| Crystal | Space group | Functional | Result |
|---|---|---|---|
| rhombohedral B4 C1 Ti3 | #166 | r2SCAN meta-GGA | bulk modulus K 257 GPa |
| RbCrTiV2O8 | Cm | r2SCAN+U | maximum local moment m_max 2.38 Bohr magnetons; magnetisation μ0M 0.00 T; FM stabilisation energy against the most favourable competing order -1 meV per magnetic atom |
| tetragonal Mo1 O5 S1 | #85 | r2SCAN+D4 | shear modulus G 73 GPa; elastic modulus (E) 175 GPa |
| tetragonal Al1 Fe1 | #123 | GGA-PBEsol | electrical resistivity due to phonon scattering at 300 K along the least resistive direction 32.47 μΩ cm; magnitude of the mean phonon-limited current spin polarization 0.00 %; max. current spin polarization P_max over all directions (e–ph scattering only) 0.00 % |